First-principles data

Task: estimate the hybrid DFT (HSE06) result for Ir$_8$Pt (I4/mmm).
Answer: N(E) within ~0.2 eV of E$_F$ 0.803 states/eV per atom

Task: estimate the DFT (PBEsol) result for a molybdenum substitutional on silver in chalcopyrite silver gallium telluride (on 1 of 8 sublattice sites).
Answer: substitution energy 2.9 eV

Q: What does DFT (PBEsol) give for Y8Ni4Al3Ga (I4/mmm)?
A: The cell volume per atom is 21 Å³/atom.

Task: estimate the DFT (PBEsol) result for a thin film exposing the (001) face of ErTiGe (thickness ~8 Å, La replacing the outermost Er atoms).
Answer: N(E) within ~0.2 eV of E$_F$ 0.909 states/eV per atom, spin polarisation near the Fermi level -17.04 % and maximum spin magnetic moment on a single atom 0.328 μB

Task: estimate the DFT (r2SCAN) result for the Ba$_3$Au$_3$Ag$_2$(1 1 0) surface (Cmcm) (8.8 Å thick film).
Answer: average nearest-neighbor distance ⟨d$_{NN}$⟩ 2.964 Å, height difference between the highest and lowest nuclei in the film 7.023 Å and minimum nearest-neighbour distance 2.783 Å

Q: What does r2SCAN+rVV10 give for the Nb$_2$V$_3$Fe(10-10) surface (P6$_3$/mmc) (4.3 Å thick film)?
A: The E$_{vac}$ − E$_F$ is 4.2 eV.

Q: What does hybrid DFT (HSE06) give for a copper substitutional on magnesium in chalcopyrite magnesium silicon phosphide (I-42d) (on 1 of 16 sublattice sites)?
A: The calculated maximum gap around the Fermi energy is 1.066 eV, the total magnetic moment per cell is 1 μB and the maximum spin magnetic moment on a single atom is 0.286 μB.
As measured, undoped MgSiP2 (chalcopyrite, I-42d) has a band gap of 2.03 eV.

Q: What does TASK give for a neutral indium-on-gallium antisite (site 1 of 3) in InGa$_3$Al$_2$As$_6$ (Pm) (periodic cell with 48 atoms)?
A: The calculated maximum gap around the Fermi energy is 1.583 eV and the calculated energy separation between the highest filled and lowest empty states is 1.583 eV.

Q: What does DFT (PBEsol) give for a neutral niobium-on-nickel antisite (site 3 of 3) in NbNi$_7$ (P-6m2) (24-atom host supercell, Nb-rich regime)?
A: The formation energy is 0.3 eV.

Task: estimate the PBEsol+DMFT result for a manganese substitutional on hafnium in tetragonal strontium hafnate (I4/mcm) (on 1 of 6 sublattice sites).
Answer: largest long-lived d-shell local moment in the paramagnetic state 2.987 μB and highest instantaneous on-site magnetic moment of the d electrons 3.186 μB

Task: estimate the r2SCAN-L result for an aluminum substitutional on tin (6-fold site) in Ni$_3$Sn$_2$ (C2/m) (on 1 of 12 sublattice sites).
Answer: N(E) within ~0.4 eV of E$_F$ 0.549 states/eV per atom

Q: What does DFT (r2SCAN) give for In$_4$AlAs$_3$Sb$_2$ (R3m)?
A: The N(E) within ~0.4 eV of E$_F$ is 0.044 states/eV per atom.